CNbSY (space group R3m), pressure: 3 GPa by PBE => near-Fermi-level density of states (DOS, window half-width ≈ 0.2 eV) 0.272 states/eV per atom, mean carrier speed at the Fermi energy 3.254 10⁵ m/s
As2Te3, sheet by GLLB-SC => average electron effective mass 0.98 m_e